formula	case	method	calculated widest gap in the density of states around E$_{F}$ [eV]	calculated electronic gap between occupied and empty levels [eV]
sodalite-type Mg$_{4}$P$_{6}$N$_{12}$S	substitutional silver on the magnesium site, with 12.5% silver	PBEsol	4.220	0.000